Crystal	System	Functional	Remark	Result
the gas-phase reaction GaCl3(PMe3) → GaCl3 + PMe3	-	a collision-limit estimate on r2SCAN-D4//PBE0-D3(BJ)	not checked against measurements	log10 of the upper limit to the high-pressure-limit rate constant (s⁻¹) at 200 °C 1.1; log10 of the upper limit to the high-pressure-limit rate constant (s⁻¹) at 300 °C 4.1; log10 of the upper limit to the high-pressure-limit rate constant (s⁻¹) at 400 °C 6.2
rutile-type TiO$_{2}$–SiO$_{2}$ superlattice with (110) interfaces	2 and 2 cation planes in turn, stress-free, space group Pmma, the ideal rutile cell's axes a ≤ b	r2SCAN+rVV10	not checked against measurements	lattice constant a 4.410 Å; lattice parameter b 4.410 Å; c 2.806 Å; unit-cell volume per formula unit (V/Z) 27.28 Å3; maximum lattice angle deviation from 90° 0.4 deg
In-Ga-Zn oxide (amorphous, 2:1:1 metal atomic ratio)	Ga atom (bonded to 4 O; to 5 O without the defect; 2.47 Å from the defect) at interstitial H (charge +1; as a hydroxyl; nearest metals Zn at 2.4 Å, Ga at 2.5 Å, In at 2.7 Å, Zn at 2.8 Å and Ga at 3.1 Å)	HSE06 on r2SCAN geometries	such values missed their lab check; a learned potential made the glass; the sign means little, as η is near 1	⁷¹Ga QCC (C_Q) 18.7 MHz
surface reaction TiNCl₂(ads) → TiCl₂(ads) + N(ads) on TiN(100) with mixed N/Ti termination	-	harmonic transition-state theory on rev-vdW-DF2	this method missed its lab check on barriers	base-10 logarithm of the forward reaction rate constant in s⁻¹ at 200 °C -17.1; base-10 logarithm of the forward reaction rate constant in s⁻¹ at 300 °C -11.8; base-10 logarithm of the forward reaction rate constant in s⁻¹ at 400 °C -8.2; log10 of the backward rate constant in site⁻¹ s⁻¹ at 300 °C and unit coverages 11.3
HfO$_{2}$/SiO$_{2}$ bilayer on (001) silicon	added P atom (bonded to 1 O at 1.66 Å and 2 Si at 2.27 to 2.29 Å; 0.5 Å into the Si from the Si/SiO2 interface at the channel's upper face) at a Si dangling bond (backed by two Si and one O) with P in place of the Si (charge 0; 0.5 Å into the Si from the Si/SiO2 interface at the channel's upper face) in a stack	PBEsol ΔSCF on HSE06 geometries	atoms' shifts narrowly missed their lab check; one small model of the interface	P 2p3/2 binding energy relative to the Si valence band maximum, calibrated to one experimental peak 129.88 eV
dissociative electron ionisation of an isolated PI$_{2}$ molecule giving neutral PI, I⁺ and 2 outgoing electrons	-	B2GP-PLYP-D3(BJ)//ωB97X-D3(BJ)	not checked against measurements	thermochemical threshold at 0 K 12.27 eV
Si–O bond cleavage in Si(OH)$_{3}$-OSiH$_{3}$ (a cluster model of SiO$_{2}$) by NH$_{2}$O⁻ in aqueous solution	microsolvated by 3 extra waters, 1 mol/L etchant, associative route	ωB97M-V/C-PCM//B3LYP-D4	this method missed its lab check	free energy of the pre-reaction complex with respect to the isolated reactants at 25 °C -40.7 kJ/mol; first transition-state free energy referenced to the reactants at infinite separation (silicon–oxygen bond formation, 25 °C) 3.8 kJ/mol; Gibbs free energy change for forming the intermediate adduct from the separated reactants at 25 °C -10.0 kJ/mol; relative free energy of TS2 at 25 °C (Si-O cleavage, separated reactants taken as zero) 18.3 kJ/mol; Gibbs energy ΔG of the post-reactive complex relative to the reactants at infinite separation (25 °C) -21.6 kJ/mol
Si(001)-(2×1):Br surface, apart from the reacting sites	reaction SiH3CH3(g) → SiH2CH3* + H* (dissociative adsorption) at the two atoms of one dimer (bare Si and bare Si), surface cell area 2.36 nm²	transition-state theory on HSE06-D3(BJ)//r2SCAN+rVV10 with a CCSD(T) cluster correction	r2SCAN+rVV10 missed its lab check on barriers	decadic logarithm of the rate per available site in 1/s, from the gas phase over the barrier, at 1 Torr and 400 °C 3.7; decadic logarithm of the rate per available site in 1/s, from the gas phase over the barrier, at 1 Torr and 600 °C 3.2; decadic logarithm of the rate per available site in 1/s, from the gas phase over the barrier, at 1 Torr and 800 °C 3.0; decadic logarithm of the rate per available site in 1/s, from the gas phase over the barrier, at 1 Torr and 1000 °C 2.9; lg(k/s⁻¹), adsorbed state → TS, at 400 °C 9.8; lg(k/s⁻¹), adsorbed state → TS, at 600 °C 10.5
Si–N bond cleavage by aqueous HF$_{2}$⁻ in the silicon nitride cluster model Si(NH$_{2}$)$_{3}$-NHSiH$_{3}$	microsolvated by 3 extra waters, 1 mol/L etchant, associative route	LC-ωPBE-D3(BJ)/SMD//B3LYP-D4	this method missed its lab check	ΔG$_{TS4}$ relative to the sum of the isolated reactants (Si-N scission, T = 25 °C) 19.9 kJ/mol; Gibbs energy ΔG of the post-reactive complex relative to the reactants at infinite separation (25 °C) -18.4 kJ/mol
In-Ga-Zn oxide (amorphous, 4:2:3 metal atomic ratio)	Zn atom (bonded to 5 O; 3.94 Å from the defect) at an O vacancy holding one H (charge -1; as H on metal; the missing O was bonded to 1 In, 1 Ga and 2 Zn; nearest metals Zn at 1.6 Å, In at 2.0 Å, In at 2.2 Å, Zn at 2.3 Å and Ga at 3.0 Å)	r2SCAN	such values missed their lab check; a learned potential made the glass; it may ionize in a larger cell; metals trap two of the electrons, and in HSE06 such forms are almost never as stable as charge +1	electric quadrupole interaction constant C_Q(⁶⁷Zn) 13.5 MHz; EFG asymmetry parameter η 0.68
bare Ru(0001)	O atom (in O3Ru; bonded to Ru, and to Ru of the surface) of the adsorbed product of the step RuO4 → RuO3* + O*, coverage 0.99 per nm²	RPBE ΔSCF on r2SCAN+rVV10 geometries	its lab check passed, but had no case like this; the product may have lower forms	O 1s XPS peak position on a Fermi-referenced binding-energy scale calibrated with one measured line 529.50 eV
hydrogen-terminated germanium (100)-(2×1) with one hydrogen atom at each end of every dimer	band of the antisymmetric deformation of CH3 bonded to N (12 modes per cell) at the reacting site after the step Ge-H* + Hf(NMe2)4 → Ge-Hf(NMe2)3* + HNMe2, 1.3 nm² supercell	r2SCAN+rVV10	the product may have lower forms	lower end of the band's harmonic frequency range 1420 cm^-1; ω$_{harm}$ (highest mode of the band) 1507 cm^-1; harmonic vibrational frequency for an electric field normal to the surface 1480 cm^-1; harmonic vibrational frequency (E ∥ surface) 1470 cm^-1